At the r2SCAN + T-matrix and Boltzmann transport level, O-site P (P<sub>O</sub>) in monoclinic HfO<sub>2</sub> (threefold-coordinated O site, charge state +5, P relaxed off-site into an interstitial–vacancy-like configuration, free-carrier scattering neglected, defect concentration 1×10²⁰ cm⁻³, directionally averaged) (remark: this method missed its lab check on dopants that give free carriers; the defect's scattering is probably a little low; the host's anharmonic force constants fit less well than usual) shows a κ<sub>ph</sub> at T = 200 K of 11.9 W m-1 K-1, a κ<sub>ph</sub> at T = 400 K of 7.06 W m-1 K-1 and a κ<sub>ph</sub> at T = 600 K of 5.20 W m-1 K-1.
According to optB86b-vdW on r2SCAN geometries, Ge on Al's site in TiAl3 (I4/mmm) (the lowest of the inequivalent sites, rich limits set by the pure elements or spontaneous vacancies, ignoring other compounds) (remark: not checked against measurements) has an E<sub>sol</sub>(Ge), Ti-rich, μ_Ge = E<sub>bulk</sub>(Ge) of -0.71 eV and an E<sub>sol</sub>(Ge), Al-rich, μ_Ge = E<sub>bulk</sub>(Ge) of -0.17 eV.
At the PBEsol level, the vacancy–Zn complex (V<sub>Ti</sub>–Zn<sub>Ti</sub>) in rock-salt TiN (Fm-3m) (lowest-energy structure on the migration pathway) (remark: a rival form or path lies close; not checked against measurements) shows a V<sub>rel</sub> of -2.2 Å^3.
According to HSE06-D3(BJ) on r2SCAN+rVV10 geometries, one Ar atom on suspended graphene with a hexagonal hexavacancy whose 6 edge carbons are substituted with O (remark: r2SCAN+rVV10 missed its lab check on the few such cases measured; partly strain, at r2SCAN+rVV10's lattice constant) has an E<sub>TS</sub> − E<sub>sheet</sub> − E<sub>gas</sub> for permeation of 0.37 eV and a permeation barrier from the physisorbed state of 0.48 eV.
According to scalar-relativistic r2SCAN, a single gas-phase pair of neutral Nb and Ir atoms (head-on approach along the lowest potential curve found, at the stated c.m. energy) (remark: not checked against measurements) has a closest-approach distance at 300 eV of 0.948 Å, a closest-approach distance at 1000 eV of 0.719 Å and a closest-approach distance at 3000 eV of 0.527 Å.
According to r2SCAN+rVV10, a short-circuited Mo(110)/Hf<sub>0.5</sub>Zr<sub>0.5</sub>O<sub>2</sub>(001)/Mo(110) capacitor with a polar Pca2_1 film (8 cation planes thick, ordered alloy, bcc Mo strained to fit the film, abrupt single-domain model, polarization counted from cubic fluorite, polarized from bottom to top, with one O moved from the film's outermost layer into the electrode at the bottom interface, one per 79 Å², neutral cell, planes counted from the interface that the polarization points away from) (remark: not checked against measurements; the moved atom left the layer that it was put in) has a DOS(E<sub>F</sub>) of cation plane 7 of 0.0081 per eV per cation and a DOS(E<sub>F</sub>) of cation plane 8 of 0.15 per eV per cation.
According to r²SCAN, an O atom (bonded to 1 In and 2 Ga; 3.38 Å from the defect) at interstitial H (charge -1; as H on metal; nearest metals Ga at 1.6 Å, Ga at 2.2 Å, Ga at 3.2 Å, Ga at 3.3 Å and In at 3.4 Å) in amorphous 1:4:1 indium-gallium-zinc oxide (remark: such values missed their lab check; a learned potential made the glass; usually not the lowest form at this charge; includes a lasting rearrangement of the glass) has a ¹⁷O quadrupole coupling constant (C_Q) of 5.48 MHz and an EFG asymmetry parameter η of 0.79.
According to B2GP-PLYP-D3(BJ)//ωB97X-D3(BJ), gaseous CoCl2(PMe3) (name: dichloro(trimethylphosphine)cobalt) (remark: the doublet is spin-contaminated, so the true gap may differ much) has a change in electronic energy from quartet to doublet of 0.60 eV.